- PbSiC in Imm2: DFT-HSE06 mean density of states in a window of roughly ±0.2 eV centred on EF 0.152 states/eV per atom
- Co3Al in Fm-3m: SCAN mean density of states in a window of roughly ±0.2 eV centred on EF 0.763 states/eV per atom, ⟨vF⟩ 3.646 10⁵ m/s, degree of spin polarisation around EF -60.23 %, highest spin magnetic moment among all atomic sites 2.073 Bohr magnetons
- TaTi2Ru3 in P4/mmm: DFT-HSE06 mean density of states in a window of roughly ±0.2 eV centred on EF 0.246 states/eV per atom, polycrystalline shear modulus in the Voigt-Reuss-Hill approximation 126.7 GPa, Young's modulus (Voigt–Reuss–Hill average) 325.8 GPa, c11 456.9 GPa, c12 141.9 GPa, c13 153.4 GPa
- Y2InC in R-3m: SG4 (remark: doubtful: the average over energy may be far from the value at the Fermi level itself, and can even change the other way) mean density of states in a window of roughly ±0.2 eV centred on EF 0.729 states/eV per atom
- Rh4AgLi in Pmmm, +2.4% shear strain between [010] and [001]: v2-sregTM mean density of states in a window of roughly ±0.2 eV centred on EF 1.145 states/eV per atom
- Ti2Ge in P-62m: rVV10 mean density of states in a window of roughly ±0.2 eV centred on EF 0.618 states/eV per atom
- MnFe2Ni3 in P2/m: DFT (LDA) mean density of states in a window of roughly ±0.2 eV centred on EF 1.073 states/eV per atom, degree of spin polarisation around EF 24.37 %, highest spin magnetic moment among all atomic sites 2.427 Bohr magnetons
- Zr2TiCu2In3 in Amm2: HSE03 mean density of states in a window of roughly ±0.2 eV centred on EF 0.373 states/eV per atom, degree of spin polarisation around EF -18.34 %, highest spin magnetic moment among all atomic sites 0.833 Bohr magnetons